Calculated properties

According to PET-OMAD-S (machine-learned potential), an Ag-for-Pd substitution (next to 2 In and 10 Pd) in InPd5 [R32, #155] (site fraction 1/20) has a substitution energy of 0.1 eV. According to DFT (LDA), Ag substituting for Mg in CaMgTi2O6 [R3] (1 in 4) (remark: doubtful: it includes the strain energy of another functional's geometry) has a substitution energy of 6.3 eV. At the PET-OMat-S (machine-learned potential) level, a Sb-for-Se substitution (next to 2 Ta and 1 Zr) in TaZr2Se6 [P-1, #2] (site fraction 1/24) (remark: doubtful: it includes the strain energy of another functional's geometry) shows a substitution energy of 1.8 eV. At the revTPSS level, Cl substituting for Br in CsBrF6 [R-3m] (1 in 4) (remark: doubtful: it includes the strain energy of another functional's geometry) shows a substitution energy of 2.5 eV. According to PET-MAD-S 1.6 (machine-learned potential), Al substituting for Zn (site 3 of 3) in SrZn3 [C2/m] (1 in 27) has a substitution energy of -0.1 eV. At the MS0 level, Sn substituting for Mo in 2H-MoSe2 [P63/mmc] (1 in 8) (remark: doubtful: it includes the strain energy of another functional's geometry) shows a substitution energy of 4.5 eV. According to DFT-HSE06, an Y-for-Sc substitution (next to 2 Cu and 10 Ga) in Ga9Cu2Sc3 [C2/m, #12] (site fraction 1/6) (remark: doubtful: it includes the strain energy of another functional's geometry) has a substitution energy of -0.4 eV. At the r2SCAN+D3(BJ) level, a Cd-for-In substitution (site 1 of 2) in ordered In0.5Ga0.5As [Pmm2, #25] (site fraction 1/6) shows a substitution energy of 1.0 eV. At the DFT-HSE06 level, a Ge-for-Bi substitution in BiCuAu5 [P4/mmm, #123] (site fraction 1/4) shows a substitution energy of 0.7 eV. According to DFT-PBEsol, a Sr-for-Ba substitution in K2NiF4-type ZrBa2O4 (site fraction 1/10) has a substitution energy of 0.1 eV. According to DFT-PBEsol, Sb substituting for Zn (next to 4 Te) in Hg2Zn2STe3 [Cm] (1 in 8) has a substitution energy of 2.2 eV. At the DFT-r2SCAN level, a P-for-As substitution in Pd4ScAs2 [P42/mnm, #136] (site fraction 1/8) shows a substitution energy of -0.6 eV. According to DFT-HSE06, a S-for-F substitution (site 1 of 3) in NiBF5 [C2/c, #15] (site fraction 1/20) (remark: not the ground state; doubtful: it includes the strain energy of another functional's geometry) has a substitution energy of 4.6 eV. According to PET-OMAD-S (machine-learned potential), Te substituting for S (site 2 of 4) in Zr2TiSnS8 [P2/m] (1 in 16) (remark: doubtful: it includes the strain energy of another functional's geometry) has a substitution energy of 1.1 eV. At the vdW-DF level, Au substituting for Ni in PdNiGe [P4/nmm] (1 in 8) (remark: doubtful: it includes the strain energy of another functional's geometry) shows a substitution energy of 1.4 eV. According to DFT-PBEsol, a Sn-for-Al substitution in Al2Co3Mo3 [R32, #155] (site fraction 1/8) has a substitution energy of 1.0 eV.